Computed values

1. α-quartz SiO2(0001) with 9.7 geminal silanols per nm², etch step (*O)SiF3 + HF(g) + H2O(g) → *OH + H2O(g) + SiF4(g) (HF breaking the last Si-O back bond, with H2O as the proton's relay; once the site has reacted with 1 HF), 1.44 nm² cell: r2SCAN+rVV10 (remark: not checked against measurements) joint adsorption energy of both molecules prior to reaction, with negative values for bound states -1.20 eV, ΔE (separated reactants → separated products) -0.22 eV, energy of reaction from the isolated reactants to the adsorbed products, without desorption -0.84 eV, energy required to desorb both product molecules into the gas phase 0.62 eV